1. AlGaIn2N4 (010) (space group Cm), 6.7 Å thick film: AM05 (remark: doubtful: it includes the strain energy of another functional's geometry) specific surface energy 1.5 J/m^2
2. Si2CGe (space group P6_3mc), B dopant on a C site, substituted fraction x = 1/8: DFT-PBEsol unit-cell edge length a 3.434 Å, unit-cell parameter c 11.88 Å, average of the 4 shortest interatomic distances from the doping site 2.044 Å, change in cell volume per atom 0.972 %
3. BiBa4Sb (100) (space group I4mm), 8.0 Å thick film: DFT-PBE WF 2.6 eV
4. tungsten mononitride (space group P6_3mc), neutral interstitial C, cell size N_atoms = 36: DFT-r2SCAN D(E) averaged from about 0.4 eV below to about 0.4 eV above EF 0.501 states/eV per atom
5. W4VGe3Si7 (space group Cm), neutral Si vacancy defect (site 6 of 7), cell size N_atoms = 30: DFT-r2SCAN D(E) averaged from about 0.4 eV below to about 0.4 eV above EF 0.348 states/eV per atom
6. GaIn3Se6 (space group R3): rVV10 calculated band gap 0.0 eV
7. Sn2TiS6 (space group C2/m), Al dopant on a Sn site, substituted fraction x = 1/6: PBE+D3(BJ) ΔE_sub -0.9 eV
8. RuYMg (space group Cmcm): DFT-PBEsol unit-cell edge length a 5.845 Å, b lattice parameter 9.071 Å, unit-cell parameter c 8.864 Å, mass density 6.056 g/cm³, average nearest-neighbor distance 2.755 Å, closest atom–atom distance 2.678 Å
9. Ga7AlPt4 (space group P-43m): MACE-MPA-0 (machine-learned potential) formation energy -0.6 eV atom⁻¹
10. Cu2Al3 (space group P-3m1): DFT-PBEsol D(E) averaged from about 0.2 eV below to about 0.2 eV above EF 0.252 states/eV per atom
11. PtHfSSe3 (space group Cm): PBE+D3(BJ) mean layer spacing 5.863 Å
12. PtCuO2 (space group Pmna): DFT-r2SCAN D(E) averaged from about 0.2 eV below to about 0.2 eV above EF 0.515 states/eV per atom